Computed values

With DFT (PBEsol), we obtain for a single tungsten adatom on Al(111) whose surface layer is a quarter Ge (remark: the same calculation in r2SCAN+rVV10 missed its lab check on metal adatoms; the adatom is metastable, as it's lower once it enters or rearranges the surface; functionals disagree on its spin; the added element's arrangement is assumed) an E_ad, free-atom reference (negative for exothermic adsorption) of -5.202 eV.